First-principles data

formula  symmetry  case  method  remark  result
ilmenite-type CuVO3  R-3  vacancy on the O sublattice  r2SCAN with HSE06 band edges  further charges may be stable  emission linewidth at 300 K for hole capture by the +1 charge state 0.25 eV
cubic yttrium(III) oxide  Ia-3  N-for-O substitution paired with H at an interstitial site  HSE06  the host may rearrange around N_O–H_i(+5); N_O–H_i(+5) may not be converged; shallow levels aren't counted  most positive stable charge state 5 e
Ba2Cr3As2O2  I4/mmm  (100) facet, terminated by Ba2Cr3As2O2 over Ba2Cr3As2O2  r2SCAN  -  out-of-plane displacement of outer barium atoms (positive away from the slab centre) -0.21 Å; out-of-plane displacement of outer arsenic atoms (positive away from the slab centre) 0.03 Å
strontium selenite (SrSeO3)  P2_1/m  (001) facet, terminated by O over Se, from the bulk band edges  r2SCAN  -  E_vac − E_VBM 5.82 eV
(YxSc1−x)2Si2O7 (x = 0.65)  C2/m  random substitutional alloy  r2SCAN  The cell didn't keep the structure that is given, since the atoms of one kind of site moved 0.11 Å together, so its values are those of a distorted form  mixing energy 5.7 meV atom⁻¹; enthalpic interaction parameter 0.138 eV per shared site; mass density 3.83 g/cc; relative volume deviation from Vegard's law -0.4 %
BaPd2Sb2  P4/nmm  (101) facet, terminated by PdSb over PdSb and 2 Ba  r2SCAN  -  E_vac − EF 4.37 eV
Ta2O5  C2/m  (311) surface, ending in half a plane of O over Ta, half a plane of O and O, from the bulk band edges  r2SCAN  -  E_vac − E_VBM 9.10 eV
Ti2O(PO4)2  P-1  F-for-O substitution, 2i site at (0.25, 1.0, 0.11)  r2SCAN with HSE06 band edges  further charges may be stable  transition level ε(+/0) measured from the VBM 3.48 eV; transition level ε(+/0) measured down from the CBM 1.31 eV
chalcopyrite-type ZGP  -  Ge-on-Zn antisite defect  r2SCAN with HSE06 band edges  -  transition level ε(2+/+) measured from the VBM 1.09 eV; transition level ε(2+/+) measured down from the CBM 0.80 eV; transition level ε(+/0) measured from the VBM 1.38 eV; transition level ε(+/0) measured down from the CBM 0.51 eV
Ba5SrAu5  C2/m  (010) surface, ending in Ba5SrAu5 over Ba5SrAu5  r2SCAN  -  specific surface energy 0.37 J m⁻²
monoclinic zirconium oxide  P2_1/c  Nb-for-Zr substitution paired with a vacancy on the Zr sublattice  HSE06  the host may rearrange around Nb_Zr–v_Zr(+1)  M_tot (q = +1) 0 μ_B
HfZrO4  P4/nbm  (111) surface, ending in O over 2 O, from the bulk band edges  HSE06  -  electron affinity (EA) 2.75 eV
Ag2Ga2TeS3  C2  Co-for-Ga substitution  HSE06  -  transition level ε(0/-) measured from the VBM 0.26 eV; transition level ε(0/-) measured down from the CBM 1.66 eV
Mg3ZnSe4  P-43m  H at an interstitial site  HSE06  -  transition level ε(+/-) measured from the VBM 1.98 eV; transition level ε(+/-) measured down from the CBM 1.27 eV
MgAl2TiO6  R3  Al on Ti's site  HSE06  -  transition level ε(0/-) measured from the VBM 0.79 eV; transition level ε(0/-) measured down from the CBM 4.45 eV
Be2TeSe  P-4m2  (100) facet, terminated by BeSe over BeTe and, on the other side, terminated by BeTe over BeSe  r2SCAN  -  surface energy γ̄ (mean of top and bottom surfaces) 0.45 J m⁻²; mean tensile surface stress averaged over in-plane directions 0.4 N/m